compound  space group  method  result  measured
NaAuC2  P4/mmm  r2SCAN shifted to the HSE06 gap  refractive index at 589 nm (across c) 2.05; refractive index at 589 nm (along c) 2.90  -
Hf4Pd7Ga6  Im-3m  r²SCAN  unscreened plasma energy of free electrons 2.56 eV; lowest plasmon 14.50 eV; plasmonic quality −ε1/ε2 at 633 nm 0.00; sunlight absorbed by an opaque piece 44 %; daylight through a 10 nm film 30 %; mean interband ε2 from 800 to 2500 nm 46  -
LiBaLaBr6  P-31c  r2SCAN+rVV10  electrons per atom (filled shells, Ba 5p) 6.0; band centre from the valence band top (filled shells, Ba 5p) -11.02 eV; electrons per atom (filled shells, La 5d) 1.6; electrons per atom (filled shells, La 4f) 0.2; band centre from the valence band top (filled shells, La 4f) -0.56 eV; electrons per atom (filled shells, Br 4p) 5.6  -
chalcopyrite AgGaSe2  I-42d  r²SCAN  gap slope with pressure 47.9 meV/GPa; calculated gap slope with log volume -2.76 eV; calculated least direct gap slope with log volume -2.76 eV; hydrostatic bulk modulus 57.5 GPa  pressure slope of the gap = 53 meV/GPa (chalcopyrite, 300 K), bulk modulus = 59.8 GPa (chalcopyrite)